crystal; symmetry; system; method; result; experimental value
orthorhombic BaBr2; -; under 8 GPa pressure; DFT (PBEsol); "min. optical phonon freq. at Γ (imag. as negative) 53.03 1/cm; average high-frequency dielectric constant 4.509; directionally averaged long-wavelength refractive index 2.123"; BaBr2 (Pnma) at ambient pressure: refractive index 1.75 (single value)
trigonal MgZnO2; P3m1, No. 156; +3% (0001) biaxial strain; DFT (PBE); "min. optical phonon freq. at Γ (imag. as negative) 142.5 1/cm; average high-frequency dielectric constant 3.865; directionally averaged long-wavelength refractive index 1.966"; -
zincblende SiC; -; -2% (001) biaxial strain; EDIP (force field); min. optical phonon freq. at Γ (imag. as negative) 1056 1/cm; -
PbSc2SnO6; R32; -; MACE-MPA-0 (machine-learned potential); min. optical phonon freq. at Γ (imag. as negative) -173.9 1/cm; -
monoclinic PdNi3Si4; Pm, No. 6; -; SevenNet-l3i5 (machine-learned potential); min. optical phonon freq. at Γ (imag. as negative) 104.6 1/cm; -
orthorhombic AlB3As4; Pmm2, No. 25; under 1.5 GPa pressure; PBE+D3(BJ); min. optical phonon freq. at Γ (imag. as negative) -225.3 1/cm; -
monoclinic Y6ScInN8; C2/m, No. 12; -; PET-OMat-S (machine-learned potential); min. optical phonon freq. at Γ (imag. as negative) 89.58 1/cm; -
CsV2P2; I4/mmm; -; DFT (PBE); min. optical phonon freq. at Γ (imag. as negative) 60.92 1/cm; -
orthorhombic TiTeO4; Cmmm, No. 65; -; DFT (PBE); min. optical phonon freq. at Γ (imag. as negative) -328.4 1/cm; -
cubic NaO3F; P213, No. 198; -; DFT (PBEsol); "min. optical phonon freq. at Γ (imag. as negative) 68.91 1/cm; average high-frequency dielectric constant 2.664; directionally averaged long-wavelength refractive index 1.632; ne − no 0.000"; -
AuInS2; -; 2D slab; PET-OMAD-S (machine-learned potential); min. optical phonon freq. at Γ (imag. as negative) 24.56 1/cm; -
hexagonal GaN; -; +3% (11-20) biaxial strain; DFT (PBEsol); min. optical phonon freq. at Γ (imag. as negative) 134.9 1/cm; -